Formula, Functional, Remark, Bond dissociation energy at 0 K [eV]
gas-phase dissociation Ir(CO)(PMe3) → Ir(PMe3) + CO, PBE0-D3(BJ)//ωB97X-D3(BJ), not checked against measurements, 2.52
gas-phase dissociation AlMe(iPr) → AlMe + iPr, PBE0-D3(BJ)//ωB97X-D3(BJ), not checked against measurements, 1.47